tetragonal (P42/nmc) Hf0.5Zr0.5O2 with Ni on 9.38% of the cation sites and compensating vacancies on 4.69% of the O sites (stress-free, one quasi-random Zr15Hf14Ni3O61 cell) was studied in PBEsol (remark: the same calculation in r2SCAN+rVV10 missed its lab check; the tetragonal cell is distorted, and is tetragonal only on average), where its relative energy (polar Pca2_1 phase = 0) equals -16.8 meV per formula unit.

tetragonal (P42/nmc) ZrO2 with Sm on 18.8% of the cation sites and compensating vacancies on 4.69% of the O sites (stress-free, one quasi-random Zr26Sm6O61 cell) was studied in HSE06 on r2SCAN+rVV10 geometries (remark: the same calculation in r2SCAN+rVV10 missed its lab check; the polar phase is strongly distorted; the tetragonal cell is distorted, and is tetragonal only on average; nearer to cubic than to tetragonal), where its relative energy (polar Pca2_1 phase = 0) equals -48.1 meV per formula unit.

Ce:ZrO2 (tetragonal P42/nmc, 12.5 cat.% Ce, clustered on adjacent cation sites) (σ = 0, Zr28Ce4O64 supercell) was studied in r2SCAN+rVV10 (remark: this method missed its lab check), where its relative energy (polar Pca2_1 phase = 0) equals 7.1 meV per formula unit.

Within HSE06 on r2SCAN+rVV10 geometries, monoclinic ZrO2, space group P21/c, with Ge substituted on 3.12% of the cation sublattice (fully relaxed Zr31GeO64 supercell, one special quasi-random structure) (remark: not checked against measurements) is found to have a relative energy (polar Pca2_1 phase = 0) of -59.2 meV per formula unit.

Within r2SCAN+rVV10, monoclinic (P21/c) ZrO2 with Gd on 3.12% of the cation sites, Ga on 3.12% of the cation sites and compensating vacancies on 1.56% of the O sites (stress-free, one quasi-random Zr30GdGaO63 cell) (remark: not checked against measurements) is found to have a relative energy (polar Pca2_1 phase = 0) of -26.2 meV per formula unit.

Within PBEsol, Hf0.5Zr0.5O2, tetragonal, S.G. P42/nmc, 3.12% of cation sites occupied by Ce (fully relaxed Zr16Hf15CeO64 supercell, one special quasi-random structure) (remark: the same calculation in r2SCAN+rVV10 missed its lab check) is found to have a relative energy (polar Pca2_1 phase = 0) of 42.6 meV per formula unit.

Within r2SCAN, Bi:Hf0.5Zr0.5O2 in the antipolar Pbca phase, 18.8 cation% Bi, with compensating V_O on 4.69% of O sites (fully relaxed Hf13Zr13Bi6O61 supercell, one special quasi-random structure) (remark: not checked against measurements) is found to have a relative energy (polar Pca2_1 phase = 0) of 6.6 meV per formula unit.

Within LDA, antipolar orthorhombic (Pbca) ZrO2 with Cd on 3.12% of the cation sites and compensating vacancies on 1.56% of the O sites (stress-free, one quasi-random Zr31CdO63 cell) (remark: not checked against measurements) is found to have a relative energy (polar Pca2_1 phase = 0) of -11.2 meV per formula unit.

P21/c monoclinic HfO2 with 6.25% La and 3.12% Ce cation-site substitution and 1.56% compensating O-site vacancies (fully relaxed Hf29La2CeO63 supercell, one special quasi-random structure) was studied in r2SCAN (remark: not checked against measurements), where its relative energy (polar Pca2_1 phase = 0) equals -29.1 meV per formula unit.

Ba:Hf0.5Zr0.5O2 in the antipolar Pbca phase, 9.38 cation% Ba, with compensating V_O on 4.69% of O sites (fully relaxed Zr15Hf14Ba3O61 supercell, one special quasi-random structure) was studied in r2SCAN+rVV10 (remark: not checked against measurements; a more distorted form of the stress-free polar phase is lower), where its relative energy (polar Pca2_1 phase = 0) equals -17.1 meV per formula unit.

Within HSE06 on r2SCAN+rVV10 geometries, Hf0.5Zr0.5O2, tetragonal, S.G. P42/nmc, 3.12% of cation sites occupied by Ge (fully relaxed Zr16Hf15GeO64 supercell, one special quasi-random structure) (remark: the same calculation in r2SCAN+rVV10 missed its lab check) is found to have a relative energy (polar Pca2_1 phase = 0) of 22.5 meV per formula unit.

Sr:ZrO2 in the antipolar Pbca phase, 3.12 cation% Sr, with compensating V_O on 1.56% of O sites (fully relaxed Zr31SrO63 supercell, one special quasi-random structure) was studied in r2SCAN (remark: not checked against measurements), where its relative energy (polar Pca2_1 phase = 0) equals -10.1 meV per formula unit.

tetragonal P42/nmc ZrO2 with Ga substituting 12.5% of the cation sites and F substituting 6.25% of the anion sites (fully relaxed Zr28Ga4O60F4 supercell, one special quasi-random structure) was studied in r2SCAN+rVV10 (remark: this method missed its lab check), where its relative energy (polar Pca2_1 phase = 0) equals -11.5 meV per formula unit.

monoclinic Hf0.5Zr0.5O2, space group P21/c, with C substituted on 12.5% of the cation sublattice (fully relaxed Hf14Zr14C4O64 supercell, one special quasi-random structure) was studied in HSE06 on r2SCAN+rVV10 geometries (remark: not checked against measurements), where its relative energy (polar Pca2_1 phase = 0) equals -61.3 meV per formula unit.

Within HSE06 on r2SCAN+rVV10 geometries, Mo-doped t-ZrO2 (P42/nmc) with 12.5% of cation sites substituted and 6.25% of cation sites vacant for charge compensation (fully relaxed Zr26Mo4O64 supercell, one special quasi-random structure) (remark: the same calculation in r2SCAN+rVV10 missed its lab check; the tetragonal cell is distorted, and is tetragonal only on average) is found to have a relative energy (polar Pca2_1 phase = 0) of -3.4 meV per formula unit.

monoclinic P21/c HfO2 with 12.5% cation-site La doping and 3.12% of O sites vacant for charge compensation (fully relaxed Hf28La4O62 supercell, one special quasi-random structure) was studied in HSE06 on r2SCAN+rVV10 geometries (remark: not checked against measurements), where its relative energy (polar Pca2_1 phase = 0) equals -29.4 meV per formula unit.

Within HSE06 on r2SCAN+rVV10 geometries, Ca:Hf0.5Zr0.5O2 in the antipolar Pbca phase, 9.38 cation% Ca, with compensating V_O on 4.69% of O sites (fully relaxed Zr15Hf14Ca3O61 supercell, one special quasi-random structure) (remark: not checked against measurements; a more distorted form of the stress-free polar phase is lower) is found to have a relative energy (polar Pca2_1 phase = 0) of -35.8 meV per formula unit.

Within r2SCAN+rVV10, non-polar orthorhombic (Pbcn) HfO2 with Y on 3.12% of the cation sites, Gd on 3.12% of the cation sites and compensating vacancies on 1.56% of the O sites (stress-free, one quasi-random Hf30YGdO63 cell) (remark: not checked against measurements) is found to have a relative energy (polar Pca2_1 phase = 0) of 87.9 meV per formula unit.

Within HSE06 on r2SCAN+rVV10 geometries, monoclinic P21/c ZrO2 with 9.38% cation-site Be doping and 4.69% of O sites vacant for charge compensation (fully relaxed Zr29Be3O61 supercell, one special quasi-random structure) (remark: not checked against measurements; a more distorted form of the stress-free polar phase is lower) is found to have a relative energy (polar Pca2_1 phase = 0) of -78.3 meV per formula unit.

HfO2:La,F (antipolar Pbca, La = 6.25% of cations, F = 3.12% of anions) (fully relaxed Hf30La2O62F2 supercell, one special quasi-random structure) was studied in HSE06 on r2SCAN+rVV10 geometries (remark: not checked against measurements), where its relative energy (polar Pca2_1 phase = 0) equals -6.1 meV per formula unit.

monoclinic (P21/c) Hf0.5Zr0.5O2 with Ga on 18.8% of the cation sites and compensating vacancies on 4.69% of the O sites (stress-free, one quasi-random Hf13Zr13Ga6O61 cell) was studied in LDA (remark: not checked against measurements), where its relative energy (polar Pca2_1 phase = 0) equals -67.4 meV per formula unit.

Within LDA, Ga:HfO2 in the antipolar Pbca phase, 18.8 cation% Ga, with compensating V_O on 4.69% of O sites (fully relaxed Hf26Ga6O61 supercell, one special quasi-random structure) (remark: not checked against measurements) is found to have a relative energy (polar Pca2_1 phase = 0) of -12.3 meV per formula unit.

(In, Nb):ZrO2, antipolar orthorhombic Pbca, In/(all cations) = 12.5%, Nb/(all cations) = 12.5% (fully relaxed Zr24In4Nb4O64 supercell, one special quasi-random structure) was studied in r2SCAN (remark: not checked against measurements), where its relative energy (polar Pca2_1 phase = 0) equals -5.9 meV per formula unit.

Within PBEsol, P21/c monoclinic Hf0.5Zr0.5O2 with 12.5% Al and 6.25% Si cation-site substitution and 3.12% compensating O-site vacancies (fully relaxed Hf13Zr13Al4Si2O62 supercell, one special quasi-random structure) (remark: not checked against measurements; the polar phase is strongly distorted) is found to have a relative energy (polar Pca2_1 phase = 0) of -84.9 meV per formula unit.